First-principles data

- Mn3Se4Te2 (space group P3m1), neutral Se vacancy (site 1 of 4), 36-atom cell, from the pure elements: r2SCAN+rVV10 (remark: doubtful: it includes the strain energy of another functional's geometry) defect formation energy 0.95 eV
- trigonal ordered Ge0.75Si0.25 (space group P3), neutral Si vacancy defect (site 1 of 3), Ge-rich limit, 72-atom supercell: r2SCAN meta-GGA (remark: doubtful) defect formation energy 2.79 eV
- MnAu2Al (space group P4/mmm), neutral Mn-on-Al antisite, 32-atom cell, from the pure elements: DFT (PBEsol) (remark: not the ground state) defect formation energy 1.02 eV
- trigonal Nb3TaHf2C6 (space group P-3m1), neutral Hf vacancy defect, 36-atom host supercell, chemical potentials taken from the elemental phases: DFT (PBEsol) defect formation energy 6.89 eV
- monoclinic PtRhLa4Te2 (space group P2/m), neutral Rh antisite on the Te site (site 1 of 2), 32-atom host supercell, chemical potentials taken from the elemental phases: optPBE-vdW (remark: doubtful: it includes the strain energy of another functional's geometry) defect formation energy 2.54 eV
- Ca3Pd2Ag (space group P4/mmm), neutral Pd vacancy, 24-atom cell, from the pure elements: r2SCAN meta-GGA defect formation energy 1.33 eV
- cubic Ni4Ca3Si4 (space group I-43m), neutral Si antisite on the Ni site, 33-atom host supercell, chemical potentials taken from the elemental phases: DFT (PBEsol) defect formation energy 1.01 eV
- tetragonal LuFr3F6 (space group I4/m), neutral F vacancy defect (4-fold site), 30-atom host supercell, chemical potentials taken from the elemental phases: DFT (PBEsol) defect formation energy 6.10 eV
- Bi5Sb7 (space group Cm), neutral Sb-on-Bi antisite (site 1 of 3), 36-atom cell, Bi-rich: HSE06 hybrid DFT (remark: doubtful: it includes the strain energy of another functional's geometry) defect formation energy 0.01 eV
- orthorhombic VMo2WTe8 (space group Pmm2), neutral Te vacancy defect (site 3 of 4), 24-atom host supercell, chemical potentials taken from the elemental phases: r2SCAN+rVV10 (remark: doubtful: the cell, or its vacuum, may be too small for this result) defect formation energy 1.98 eV
- WZrPdSe6, neutral Se vacancy defect (site 2 of 6) in a sheet, 27-atom host supercell, chemical potentials taken from the elemental phases: DFT-LDA (remark: doubtful: it includes the strain energy of another functional's geometry) defect formation energy 1.87 eV
- monoclinic Zn3Mg3S5Se (space group Cm), neutral Zn antisite on the Mg site (next to 4 S), 36-atom host supercell, chemical potentials taken from the elemental phases: DFT (PBEsol) defect formation energy 1.23 eV
- monoclinic ordered In2S1.5Se1.5 (space group Cm), neutral In vacancy defect (site 4 of 4), 30-atom host supercell, chemical potentials taken from the elemental phases: HSE06 hybrid DFT defect formation energy 3.85 eV
- HfNb2TiO8 (space group Pm), neutral O vacancy (site 1 of 8), 24-atom cell, from the pure elements: r2SCAN meta-GGA defect formation energy 5.64 eV
- tetragonal CuAgScY (space group P4mm), neutral Ag antisite on the Y site, 32-atom host supercell, chemical potentials taken from the elemental phases: DFT (PBEsol) defect formation energy 0.63 eV
- orthorhombic NiBa4SbO8 (space group Cmmm), neutral Ba interstitial, 28-atom host supercell, chemical potentials taken from the elemental phases: r2SCAN meta-GGA (remark: doubtful) defect formation energy 1.19 eV
- trigonal Ga3NiY3Si2 (space group P31m), neutral Si vacancy defect, 27-atom host supercell, chemical potentials taken from the elemental phases: DFT (PBEsol) defect formation energy 1.40 eV
- rhombohedral Ga7P6As (space group R3m), neutral P antisite on the Ga site (site 2 of 7), 42-atom host supercell, chemical potentials taken from the elemental phases: DFT (PBEsol) defect formation energy 2.71 eV
- monoclinic Zr6C5O (space group C2/m), neutral Zr vacancy defect (site 1 of 2), 36-atom host supercell, chemical potentials taken from the elemental phases: HSE06 hybrid DFT (remark: doubtful: it includes the strain energy of another functional's geometry) defect formation energy 7.50 eV
- tetragonal Pd14MnW (space group P4/mmm), neutral Mn antisite on the Pd site (site 1 of 5), 32-atom host supercell, chemical potentials taken from the elemental phases: DFT (PBEsol) defect formation energy -0.66 eV
- Si8C7Ge (space group F-43m), neutral C vacancy (site 2 of 2), 64-atom cell, from the pure elements: HSE06 hybrid DFT (remark: doubtful: it includes the strain energy of another functional's geometry) defect formation energy 5.18 eV
- tetragonal GaPd2LaMg (space group I-4m2), neutral Ga vacancy defect, 25-atom host supercell, chemical potentials taken from the elemental phases: HSE06 hybrid DFT (remark: doubtful: it includes the strain energy of another functional's geometry) defect formation energy 1.49 eV
- trigonal Zn7CdS6Se2 (space group P3m1), neutral Cd antisite on the Zn site (site 6 of 7), 48-atom host supercell, chemical potentials taken from the elemental phases: rev-vdW-DF2 (remark: doubtful: it includes the strain energy of another functional's geometry) defect formation energy 0.65 eV
- rhombohedral InSr2NaBr6 (space group R3), neutral Sr vacancy defect (site 1 of 2), 30-atom host supercell, chemical potentials taken from the elemental phases: SevenNet-0 (machine-learned potential) defect formation energy 4.75 eV